Calculated properties

Formula  Space group  System  Method  Remark  Result  observed
sodium barium tantalum oxide (Na<sub>3</sub>BaTa<sub>4</sub>O<sub>12</sub>)  Im-3, no. 204  -  r2SCAN meta-GGA  -  ρ(300 K) for 8 nm × 8 nm wire from r2SCAN 55.9 μΩ·cm  -
Ge<sub>4</sub>O<sub>3</sub>Se<sub>5</sub>  P2, no. 3  gap: HSE06, wavelength: 193, period: 100, width: 30, height: 150  an index that was given by hand  with an index that was given by hand  WGP ER (λ = 193 nm) 62.4 dB; TM transmittance of the wire-grid polarizer at 193 nm 28 %; film refractive index at 193 nm 2.22; k (film, λ = 193 nm) 1.17  -
La8LuSc5Al2O24  P-1  -  r2SCAN meta-GGA  -  modulus of rigidity 87 GPa; modulus of elasticity 221 GPa  -
lithium chromite  Fd-3m, no. 227  -  r2SCAN+U  -  E<sub>f</sub> -2.4 eV per atom  -
lithium metaniobate  Pna2<sub>1</sub>, no. 33  -  HSE06 hybrid DFT  -  total (electronic + ionic) dielectric constant 48  LiNbO3 (R3c): static permittivity 28 (single crystal, along polar axis)
antiperovskite Li<sub>3</sub>HTe  -  temperature: 900, bands: hse06, carriers: holes, doping: 19  AMSET without the carriers' screening of phonons (r2SCAN's bands fitted to HSE06's, with spin-orbit coupling)  -  hole mobility at 900 K (AMSET) 11 cm²/Vs; hole drift mobility along the second-best axis at T = 900 K from AMSET 11 cm²/Vs; polar optical phonon (POP) fraction of intrinsic hole scattering at 900 K 96 %; Fröhlich scattering rate for holes in the pristine material at 900 K 380.3 per ps; AMSET-calculated mobility at 900 K for a hole concentration of 10¹⁹ cm⁻³ 11 cm²/Vs; σ (p = 10¹⁹ cm⁻³, 900 K, AMSET) 17 S/cm  -
ordered Ta<sub>0.25</sub>Nb<sub>0.75</sub>C  Pm-3m, no. 221  spin-orbit: if heavy  derived from Eliashberg theory (on r2SCAN's linear response, with PBEsol's spin-orbit correction)  -  J<sub>d</sub> (clean limit) 211 MA/cm²  -
β-MgPd<sub>3</sub>  -  -  G0W0 from r2SCAN  -  τ<sub>e</sub> at 2 eV (G₀W₀) 7.3 fs; electron IMFP at 2 eV (G0W0) 5.7 nm; electron IMFP at 5 eV (G0W0) 2.3 nm; G0W0 hole lifetime at 2 eV 2.4 fs; hole IMFP at 2 eV (G0W0) 0.6 nm  -